Calculated properties

the reaction Ir(CH2CHCHCH2)(Cp)* → Ir(CH2CHCHCH2)* + (Cp)* on Ir(111) precovered with 5.6 NH per nm² (supercell area of 1.61 nm²) was studied in harmonic transition-state theory on rev-vdW-DF2 (remark: this method missed its lab check on clean surfaces' barriers; the layer has a lower arrangement that the search missed; counts from the reactant's rearranged layer; the top may be too high, as its layer is in a higher form than the reactant's; the search may have missed a lower arrangement of the layer; DFT didn't follow the whole path; may be too fast, as any rise to the separated fragments isn't counted), where its log10(sr) at 300 °C, with sr the reactive sticking coefficient without blocking by the layer equals -18.0.

Within harmonic transition-state theory on rev-vdW-DF2, the reaction Co(iPr-amd)2* → Co(iPr-amd)* + iPr-amd* on Si-terminated CoSi2(111) precovered with 6.1 H per nm² (1.49 nm² cell, iPr-amd: N,N'-diisopropylacetamidinate) (remark: this method missed its lab check on clean surfaces' barriers; the barrier may be far too high, as the path may not begin at the reactant's lowest pose; a lower path may have been missed; any barrier to entering the layer is left out; may be too fast, as any rise to the separated fragments isn't counted) is found to have a log10(sr) at 300 °C, with sr the reactive sticking coefficient without blocking by the layer of -0.2.

the reaction HCOOH* → CHOH* + O* on Mo(110) precovered with 1.8 CH2CHCHCH2 per nm² (1.12 nm² cell) was studied in harmonic transition-state theory on rev-vdW-DF2 (remark: this method missed its lab check on clean surfaces' barriers; the layer has a lower arrangement that the search missed; the barrier may be too high, as the path starts above the reactants' lowest state; any barrier to entering the layer is left out), where its log10(sr) at 300 °C, with sr the reactive sticking coefficient without blocking by the layer equals 0.0.

the reaction Ru(dmbd)(CO)3* → Ru(CH3C(CH2)C(CH2)CH2)(CO)3* + H* on Al-terminated RuAl(100) precovered with 1.2 dmbd per nm² (1.61 nm² cell, dmbd: 2,3-dimethylbutadiene) was studied in harmonic transition-state theory on r²SCAN+rVV10//rev-vdW-DF2 (remark: the same calculation in rev-vdW-DF2 missed its lab check on clean surfaces' barriers; the barrier may be far too high, as the path may not begin at the reactant's lowest pose; any barrier to entering the layer is left out; may be too fast, as any rise to the separated fragments isn't counted), where its log10(sr) at 300 °C, with sr the reactive sticking coefficient without blocking by the layer equals -8.3.

Within harmonic transition-state theory on optB88-vdW//rev-vdW-DF2, the reaction NiCp(NO)* → Ni(NO)* + (Cp)* on Ni/Si-terminated NiSi(111) precovered with 4.3 I per nm² (1.16 nm² cell) (remark: the same calculation in rev-vdW-DF2 missed its lab check on clean surfaces' barriers; the saddle has no imaginary mode on a rigid slab; the layer rearranges into a higher form than its reference, and a lower one may exist; DFT didn't follow the whole path; the saddle is mainly another motion than the bond's breaking; may be too fast, as any rise to the separated fragments isn't counted; further bonds break past the saddle) is found to have a log10(sr) at 300 °C, with sr the reactive sticking coefficient without blocking by the layer of -0.9.

the reaction Ru(cymene)(tmm)* → Ru(cyclo[C(CH(CH3)2)CHCHC(CH2)CHCH])(tmm)* + H* on Ru(0001) precovered with 7.5 CO per nm² (1.59 nm² cell, cymene: p-cymene, tmm: trimethylenemethane) was studied in harmonic transition-state theory on RPBE//rev-vdW-DF2 (remark: any barrier to entering the layer is left out; may be too fast, as any rise to the separated fragments isn't counted), where its log10(sr) at 300 °C, with sr the reactive sticking coefficient without blocking by the layer equals -38.1.

Within harmonic transition-state theory on RPBE//rev-vdW-DF2, the reaction Rh(C2H4)2(acac)* → Rh(C2H4)2* + acac* on Rh(111) precovered with 15.9 Zn per nm² (1.57 nm² cell, acac: acetylacetonate) (remark: DFT didn't follow the whole path; may be too fast, as any rise to the separated fragments isn't counted) is found to have a log10 γ at 300 °C, γ = reaction probability per gas-surface collision of -25.7.

Within harmonic transition-state theory on RPBE//rev-vdW-DF2, dissociation of adsorbed NbBr5 into NbBr4* and Br* on Si-terminated NbSi2(10-12) bearing 6.5 CH3 per nm² (supercell area of 1.53 nm²) (remark: the barrier may be far too high, as the path may not begin at the reactant's lowest pose; the surface itself rearranges; the layer rearranges into a higher form than its reference, and a lower one may exist; may include a further rebuilding of the surface; any barrier to entering the layer is left out; only an estimate, as no saddle converged; may be too fast, as any rise to the separated fragments isn't counted) is found to have a log10(sr) at 300 °C, with sr the reactive sticking coefficient without blocking by the layer of -34.0.